| Crystal | Symmetry | Theory | Volume [Å³ per atom] |
|---|---|---|---|
| Sr2Ni2Sn2N | C2/m | r²SCAN+rVV10 | 21.1 |
| MnCu4In | P63mc | PBEsol | 13.4 |